{"formula": "amorphous GaZnO_x (Ga/Zn = 1/5)", "case": "Zn atom (bonded to 4 O at 1.94 to 2.05 Å) (the higher in coupling of 2 such), pristine structure from quench run 6", "xc": "r²SCAN with semicore states", "remark": "such values missed their lab check; a learned potential made the glass; the sign means little, as η is near 1", "quadrupole coupling C_Q of ⁶⁷Zn [MHz]": 22.3}
{"formula": "amorphous InZnO_x (In/Zn = 1/2)", "case": "Zn atom (bonded to 4 O; 2.92 Å from the defect) at an O vacancy holding one H (charge -1; as H on metal; the missing O was bonded to 4 Zn; nearest metals Zn at 1.7 Å, Zn at 1.7 Å, Zn at 1.9 Å, Zn at 2.3 Å and Zn at 3.2 Å)", "xc": "HSE06 on r²SCAN geometries", "remark": "such values missed their lab check; a learned potential made the glass; it may ionize in a larger cell; metals trap two of the electrons, and in HSE06 such forms are almost never as stable as charge +1", "quadrupole coupling C_Q of ⁶⁷Zn [MHz]": 30.1}
{"formula": "amorphous GaZnO_x (Ga/Zn = 1/2)", "case": "Zn atom (bonded to 4 O; 3.62 Å from the defect) at interstitial H (charge -1; as H on metal; nearest metals Zn at 1.6 Å, Ga at 2.9 Å, Zn at 3.0 Å, Zn at 3.2 Å and Ga at 3.4 Å)", "xc": "LAK on r²SCAN geometries", "remark": "such values missed their lab check; a learned potential made the glass; usually not the lowest form at this charge", "quadrupole coupling C_Q of ⁶⁷Zn [MHz]": 49.6}
{"formula": "amorphous In-Ga-Zn oxide (In:Ga:Zn = 2:3:1)", "case": "Zn atom (bonded to 4 O; to 5 O without the defect; 2.57 Å from the defect) at an O vacancy with one H 3.0 Å away (charge -1; as H on metal; the missing O was bonded to 2 Ga and 1 Zn; the metals nearest to the vacant site are Zn at 1.8 Å, In at 2.0 Å, In at 2.5 Å, Ga at 3.3 Å and Ga at 3.5 Å)", "xc": "LAK on r²SCAN geometries", "remark": "such values missed their lab check; a learned potential made the glass; metals trap two of the electrons, and in HSE06 such forms are almost never as stable as charge +1; includes a lasting rearrangement of the glass", "quadrupole coupling C_Q of ⁶⁷Zn [MHz]": 11.2}
{"formula": "amorphous In-Zn oxide (In:Zn = 1:5)", "case": "Zn atom (bonded to 4 O; 2.80 Å from the defect) at an O vacancy holding two H (charge 0; as two H on metals; the missing O was bonded to 2 In and 2 Zn; nearest metals Zn at 2.1 Å, Zn at 2.1 Å, In at 2.2 Å, In at 2.8 Å and Zn at 3.2 Å)", "xc": "HSE06 on r²SCAN geometries", "remark": "such values missed their lab check; a learned potential made the glass", "quadrupole coupling C_Q of ⁶⁷Zn [MHz]": 22.5}
{"formula": "amorphous InZnO_x (In/Zn = 1/3)", "case": "Zn atom (bonded to 4 O; to 3 O without the defect; 3.92 Å from the defect) at interstitial H (charge +1; as a hydroxyl; nearest metals Zn at 2.4 Å, Zn at 2.5 Å, In at 2.6 Å, In at 2.9 Å and Zn at 2.9 Å)", "xc": "HSE06 on r²SCAN geometries", "remark": "such values missed their lab check; a learned potential made the glass; includes a lasting rearrangement of the glass", "quadrupole coupling C_Q of ⁶⁷Zn [MHz]": 30.7}
{"formula": "amorphous GaZnO_x (Ga/Zn = 1/1)", "case": "Zn atom (bonded to 4 O; 3.84 Å from the defect) at an O vacancy (charge +2; the missing O was bonded to 2 Ga and 2 Zn; nearest metals Ga at 1.8 Å, Ga at 2.0 Å, Zn at 2.1 Å, Zn at 2.6 Å and Zn at 3.4 Å)", "xc": "HSE06 on r²SCAN geometries", "remark": "such values missed their lab check; a learned potential made the glass", "quadrupole coupling C_Q of ⁶⁷Zn [MHz]": 19.9}
{"formula": "amorphous GaZnO_x (Ga/Zn = 2/1)", "case": "Zn atom (bonded to 4 O; 3.41 Å from the defect) at an O vacancy holding one H (charge -1; as H on metal; the missing O was bonded to 2 Ga and 2 Zn; nearest metals Ga at 1.6 Å, Ga at 2.1 Å, Zn at 2.4 Å, Zn at 3.3 Å and Zn at 3.4 Å)", "xc": "r2SCAN", "remark": "such values missed their lab check; a learned potential made the glass; metals trap two of the electrons; includes a lasting rearrangement of the glass", "quadrupole coupling C_Q of ⁶⁷Zn [MHz]": 18.5, "field-gradient asymmetry η": 0.61}
{"formula": "amorphous 1:1:2 indium-gallium-zinc oxide", "case": "Zn atom (bonded to 4 O; 3.07 Å from the defect) at an O vacancy (charge 0; the missing O was bonded to 2 Ga and 1 Zn; nearest metals Zn at 1.5 Å, Ga at 1.8 Å, Ga at 2.1 Å, Zn at 3.1 Å and Zn at 3.3 Å)", "xc": "LAK on r²SCAN geometries", "remark": "such values missed their lab check; a learned potential made the glass; includes a lasting rearrangement of the glass", "quadrupole coupling C_Q of ⁶⁷Zn [MHz]": -17.3}
{"formula": "amorphous 2:1:3 indium-gallium-zinc oxide", "case": "Zn atom (bonded to 4 O; to 5 O without the defect; 3.76 Å from the defect) at interstitial H (charge -1; as H on metal; nearest metals Zn at 1.6 Å, Zn at 1.7 Å, Zn at 2.8 Å, Zn at 2.8 Å and Ga at 3.0 Å)", "xc": "LAK on r²SCAN geometries", "remark": "such values missed their lab check; a learned potential made the glass; usually not the lowest form at this charge", "quadrupole coupling C_Q of ⁶⁷Zn [MHz]": -33.3}
{"formula": "amorphous 10:1:1 indium-gallium-zinc oxide", "case": "Zn atom (bonded to 4 O at 1.90 to 2.03 Å), pristine structure from quench run 7", "xc": "LAK on r²SCAN geometries", "remark": "such values missed their lab check; a learned potential made the glass", "quadrupole coupling C_Q of ⁶⁷Zn [MHz]": 14.0}
{"formula": "amorphous In-Ga-Zn oxide (In:Ga:Zn = 5:1:3)", "case": "Zn atom (bonded to 4 O; 2.16 Å from the defect) at an O vacancy (charge +2; the missing O was bonded to 1 In and 3 Zn; nearest metals Zn at 2.2 Å, In at 2.2 Å, Zn at 2.3 Å, Zn at 2.3 Å and In at 2.8 Å)", "xc": "HSE06 on r²SCAN geometries", "remark": "such values missed their lab check; a learned potential made the glass", "quadrupole coupling C_Q of ⁶⁷Zn [MHz]": 38.5}
{"formula": "amorphous 1:4:1 indium-gallium-zinc oxide", "case": "Zn atom (bonded to 5 O; 3.80 Å from the defect) at interstitial H (charge +1; as a hydroxyl; nearest metals Zn at 2.5 Å, Ga at 2.5 Å, Ga at 2.6 Å, Zn at 2.6 Å and Ga at 2.7 Å)", "xc": "LAK on r²SCAN geometries", "remark": "such values missed their lab check; a learned potential made the glass; the sign means little, as η is near 1", "quadrupole coupling C_Q of ⁶⁷Zn [MHz]": 10.8}
{"formula": "amorphous 2:1:2 indium-gallium-zinc oxide", "case": "Zn atom (bonded to 4 O; 3.65 Å from the defect) at an O vacancy (charge +2; the missing O was bonded to 2 In and 1 Ga; nearest metals Ga at 2.0 Å, In at 2.4 Å, In at 2.4 Å, Zn at 3.1 Å and Ga at 3.3 Å)", "xc": "r2SCAN", "remark": "such values missed their lab check; a learned potential made the glass", "quadrupole coupling C_Q of ⁶⁷Zn [MHz]": 15.9, "field-gradient asymmetry η": 0.64}
{"formula": "amorphous GaZnO_x (Ga/Zn = 5/1)", "case": "Zn atom (bonded to 4 O; 2.76 Å from the defect) at two interstitial H from a split H2 (charge 0; as one H on metal and a hydroxyl; the metals nearest to either H are Ga at 1.6 Å, Ga at 2.4 Å, Ga at 2.5 Å, Zn at 2.8 Å and Ga at 3.0 Å)", "xc": "HSE06 on r²SCAN geometries", "remark": "such values missed their lab check; a learned potential made the glass; the sign means little, as η is near 1", "quadrupole coupling C_Q of ⁶⁷Zn [MHz]": -12.9}
{"formula": "amorphous InGaZnO4", "case": "Zn atom (bonded to 5 O; 2.42 Å from the defect) at an O vacancy (charge +2; the missing O was bonded to 1 In, 1 Ga and 2 Zn; nearest metals Zn at 2.2 Å, Zn at 2.4 Å, Ga at 2.5 Å, In at 2.6 Å and Ga at 3.5 Å)", "xc": "LAK on r²SCAN geometries", "remark": "such values missed their lab check; a learned potential made the glass; the sign means little, as η is near 1", "quadrupole coupling C_Q of ⁶⁷Zn [MHz]": 12.2}